DFT results

Crystal	Space group	Theory	Remark	ΔE_f [eV atom⁻¹]
rhombohedral Ni2PdCo	R3m	DFT (PBEsol)	-	0.06
tetragonal AgCu3Ca4Te4F4	I-42m	SOGGA	doubtful: it includes the strain energy of another functional's geometry	-1.83